## (101)-oriented alpha-cristobalite SiO2 with a silanol number of 4.9 OH/nm2 (all single silanols), reaction O-Al(NMe2)2* + NH3 → O-Al(NH2)(NMe2)* + HNMe2 (co-reactant's ligand exchange; following O-H* + Al(NMe2)3 → O-Al(NMe2)2* + HNMe2; the grafted Al is bonded to one O and one OH of the surface), in-plane supercell area of 1.63 nm²
RPBE//r²SCAN+rVV10 results
remark: not checked against measurements; includes a rearrangement of the surface
adsorption energy E_ads of the reactant (negative = exothermic): -0.65 eV